Computed values

BaCaGa (No. 129), neutral native Ca interstitial, 24-atom host supercell, chemical potentials taken from the elemental phases by LDA (remark: doubtful: it includes the strain energy of another functional's geometry) => defect formation energy -0.13 eV
Co$_{2}$Pt$_{3}$Cu (101) (No. 123), t$_{film}$ = 5.2 Å by HSE06 (remark: doubtful) => workfunction 4.84 eV
C54 RuAl$_{2}$, Al-site Zr, 1 of 16 replaced by r²SCAN => lattice constant a 4.756 Å, unit-cell parameter b 8.032 Å, c-axis length 8.925 Å, avg. dopant–NN distance (10 neighbors) 2.752 Å, lattice volume change on a per-atom basis 3.353 %
ordered Hg$_{0.125}$Zn$_{0.875}$S (No. 8), neutral S vacancy (site 1 of 8), 32-atom host supercell, chemical potentials taken from the elemental phases by r²SCAN => defect formation energy 4.19 eV
Ti3Sn (Pm-3m), Na substituting for Sn, 1 in 8 by r²SCAN+SOC => substitutional energy 3.88 eV
Be$_{2}$Re (10-10) (No. 194), t$_{film}$ = 7.5 Å by HISS => calculated band gap 0.00 eV
KLi3Ta4O12 (Im-3), N substituting for O, 1 in 24 by GGA-PBEsol => total magnetization of the cell 0.999 Bohr magnetons, highest spin magnetic moment among all atomic sites 0.483 Bohr magnetons
ordered Mg$_{0.5}$Zn$_{0.5}$La$_{2}$ (No. 123), neutral Zn vacancy, 24-atom host supercell, chemical potentials taken from the elemental phases by PET-OMat-S (machine-learned potential) => defect formation energy 1.15 eV
Y$_{3}$PdAl$_{5}$ (10-10) (No. 189), t$_{film}$ = 12.1 Å by r²SCAN+SOC => workfunction 3.35 eV
LaRuNAs (P4/nmm), neutral La interstitial, 32-atom cell, from the pure elements by GGA-PBEsol => defect formation energy 2.60 eV
GaAl2As3 (Cmc21) by MACE-MPA-0 (machine-learned potential) => Voigt–Reuss–Hill shear modulus 33.64 GPa, Hill-averaged Young's modulus 88.28 GPa, Voigt-Reuss-Hill Poisson ratio ν$_{VRH}$ 0.312, calculated Vickers hardness (empirical relation) 5.079 GPa, polycrystalline longitudinal elastic wave velocity v$_{l}$ 5.490 km s⁻¹, transverse elastic wave velocity in the polycrystal 2.868 km s⁻¹
TaCoSi (F-43m), Hf substituting for Ta, 1 in 8 by r²SCAN => lattice constant a 5.610 Å, avg. dopant–NN distance (4 neighbors) 2.482 Å, lattice volume change on a per-atom basis 0.969 %
Ta$_{5}$Pd (100) (No. 65), t$_{film}$ = 9.2 Å by r²SCAN-L (remark: doubtful: it includes the strain energy of another functional's geometry) => E$_{surf}$ 2.29 J/m2
Hf$_{3}$Cu (110) (No. 123), t$_{film}$ = 8.8 Å by GGA-PBEsol => E$_{surf}$ 1.96 J/m2
ordered Ta$_{0.5}$Nb$_{0.5}$MoCo$_{5}$Al (No. 44) by vdW-DF3-opt2 => calculated band gap 0.00 eV
CaB$_{12}$Sn (No. 225), B-site N, 1 of 48 replaced by SevenNet-l3i5 (machine-learned potential) => substitutional energy 0.77 eV
Rb$_{2}$PdP$_{2}$ (No. 63), neutral P on the Pd site, supercell size: 30 atoms by LDA (remark: doubtful: the moment doesn't fit the electron count, so bands are partly filled on this k-mesh) => total magnetization of the cell 0.754 Bohr magnetons, highest spin magnetic moment among all atomic sites 0.223 Bohr magnetons
Cs$_{2}$PdS$_{2}$ (No. 71) by GW (G₀W₀@r²SCAN) => calculated max. energy gap near E$_{F}$ 2.426 eV, calculated ε(lowest unoccupied) − ε(highest occupied) 2.426 eV
TiPo (No. 194) by r²SCAN => ΔE$_{f}$ -0.23 eV per atom
NaCoNi$_{2}$O$_{6}$ (010) (No. 12), t$_{film}$ = 12.5 Å by GGA-PBEsol => ionisation energy 5.74 eV
ZrAu$_{2}$ (110) (No. 139), t$_{film}$ = 5.0 Å by r²SCAN => mean density of states in a window of roughly ±0.2 eV centred on E$_{F}$ 0.481 states/eV per atom
In$_{2}$Si$_{2}$O$_{7}$ (No. 227), O-site As (4-fold site), 1 of 28 replaced by SevenNet-l3i5 (machine-learned potential) => substitutional energy 7.07 eV
CsLaTe$_{2}$ (11-20) (No. 160), t$_{film}$ = 7.0 Å by PBEsol+D3(BJ) (remark: doubtful: it includes the strain energy of another functional's geometry) => E$_{surf}$ 0.69 J/m2
SrIr$_{5}$Zn$_{7}$ (No. 5), neutral Ir on the Zn site (next to 4 Ir and 6 Zn), supercell size: 26 atoms by r²SCAN+SOC => mean density of states in a window of roughly ±0.4 eV centred on E$_{F}$ 0.653 states/eV per atom